Simulation summary

DFT-LDA run on Ta2 Ti1 (I4/mmm) finished: density of states within about 0.2 eV of the Fermi level = 1.784 states/eV per atom, mean Fermi velocity = 3.429 10⁵ m/s
PET-OMat-S (machine-learned potential) run on Ba2 Bi2 Cd1 (Cmc21) (remark: without LO-TO splitting) finished: highest zone-center phonon frequency = 107 cm-1
evGW0@r²SCAN run on fluorite-type SrCl2 (Fm-3m), -2.4% biaxial strain in the (111) plane finished: calculated band gap = 8.1 eV; vs measured: unstrained SrCl2 (Fm-3m): band gap = 7.5 eV
HSE12 run on Mo3Ir (Pm-3n), -2% uniaxial strain along [111] finished: calculated band gap = 0.0 eV; vs measured: unstrained Mo3Ir (Pm-3n): band gap = 0 eV (a metal, no gap)